[PBEsol+D3(BJ)] aluminum arsenide, (110)-oriented slab, approx. thickness 14 Å, P instead of the outermost As: IP = 5.41 eV
[DFT-PBE] ordered Ba₀.₅Sr₀.₅Si₂ [I4̄m2]: density of states within about 0.4 eV of the Fermi energy = 0.306 states/eV per atom
[DFT-HSE06] layered lithium niobite, Zr_Nb center, (0001)-oriented, in-plane biaxial strain of +1%, 1 of 8 sites doped (remark: doubtful: the moment doesn't fit the electron count, so bands are partly filled on this k-mesh): calculated largest gap near EF = 1.494 eV, calculated gap between the highest occupied and lowest unoccupied levels = 0.000 eV, net spin magnetic moment per cell = 0.777 Bohr magnetons, largest on-site spin moment = 0.122 Bohr magnetons
[MACE-MPA-0+D3(BJ) (machine-learned potential)] ordered Mo₀.₅W₀.₅STe [P3m1], Te_S (q = 0) center (next to 3 Mo), relative to the pure elements, supercell of 24 atoms: defect formation enthalpy ΔHf = 0.94 eV
[DFT-PBEsol] Mo₄Ta₃Ti [Cmm2], Hf_Mo center (site 4 of 4), x_Hf = 12.5%: a = 3.199 angstrom, unit cell dimension b = 4.635 angstrom, unit-cell parameter c = 17.83 angstrom, average nearest-neighbor distance at the 14-coordinate dopant site = 2.997 angstrom, relative change in volume per atom = 1.948 %
[PBEsol+D3] Al₄B₂NP₅ [P1] (remark: doubtful: it includes the strain energy of another functional's geometry): formation energy = -0.54 eV/atom
[DFT-HSE06] zinc-blende scandium nitride, V_N (q = 0) center, 32-atom simulation cell: calculated largest gap near EF = 1.810 eV, calculated gap between the highest occupied and lowest unoccupied levels = 0.000 eV, net spin magnetic moment per cell = 1 Bohr magnetons, largest on-site spin moment = 0.045 Bohr magnetons [measured: undoped ScN (Fm-3m): band gap = 0.9 eV]
[PBE+D3(BJ)] PtSTe [P6₃mc], isolated sheet, 1L: density of states within about 0.2 eV of the Fermi energy = 1.179 states/eV per atom
[DFT-PBEsol] wurtzite cadmium telluride(101̄0), slab thickness = 11.9 Å: ⟨dNN⟩ = 2.757 angstrom, extent of the slab's atomic coordinates along the surface normal = 9.778 angstrom, separation of the closest pair of atoms = 2.692 angstrom
[DFT-r2SCAN] AlInO₃ [R3c]: electron band mass = 0.31 m0
[DFT-PBEsol] ordered InAs₀.₅Sb₀.₅(112̄0) [P3m1], slab thickness = 8.9 Å: E_vac − E_CBM = 3.95 eV
[DFT-PBE] FeCoB [Ima2]: density of states within about 0.2 eV of the Fermi energy = 0.647 states/eV per atom, spin polarisation in the vicinity of the Fermi level = -24.33 %, largest on-site spin moment = 2.108 Bohr magnetons